formula	space group	system	method	remark	result
monoclinic indium gold antimonide (InAu5Sb2)	P2_1/m, No. 11	-	DFT (r2SCAN)	-	formation energy 0.01 eV per atom
HfTaWSn	Pm	-	PET-OMat-S (machine-learned potential)	-	energy of mixing from HfW2Sn and HfTa2Sn in the P21/m structure -35.05 meV/atom
rhombohedral Mg-Sc-Ni compound Mg2ScNi9	R-3m, No. 166	Cd_Mg, 1 in 6	MACE-MPA-0 (machine-learned potential)	-	substitution energy 0.62 eV
monoclinic rhenium iodide (ReI3)	P2_1/m, No. 11	Cl_I (site 3 of 6), 1 in 18	hybrid DFT (HSE06)	doubtful: it includes the strain energy of another functional's geometry	substitution energy -0.73 eV
cubic Ca-Mg-Sc-In compound CaMgScIn	F-43m, No. 216	Hf_Sc, 1 in 8	DFT (r2SCAN)	-	substitution energy 1.19 eV
Ti-Co compound TiCo3	-	(0001) slab, about 8 Å thick, with Ta for the outermost Ti	DFT (LDA)	-	magnetic moment 0.64 μB per atom
Sc7AlN8	R-3m	-	DFT (PBEsol)	-	shear modulus (Hill average) 160.2 GPa; Young's modulus (Hill average) 385.6 GPa; elastic constant C11 435.6 GPa; elastic constant C12 114.9 GPa; elastic constant C13 99.21 GPa
hexagonal La-Au-Sn compound LaAuSn	P6_3mc, No. 186	(11-20) slab, 7.1 Å film	DFT (r2SCAN)	-	calculated band gap 0.00 eV
orthorhombic Ga2InBP4	Amm2, No. 38	-	DFT (PBEsol)	-	elastic Debye temperature 426.2 K
tetragonal ordered MgS0.5Te0.5	I-42d, No. 122	(110) slab, 6.4 Å film	PET-OMAD-S (machine-learned potential)	-	surface energy 0.47 J/m²
ThS2	Fm-3m	neutral Th vacancy, 48-atom cell	revPBE0	-	calculated widest gap near the Fermi level 2.150 eV; net spin moment of the cell 4 μB; largest spin moment on one atom 0.272 μB
orthorhombic ordered Cs0.5Rb1.5TlCl5	Pmm2, No. 25	-	optB88-vdW	-	electron effective mass 0.68 electron masses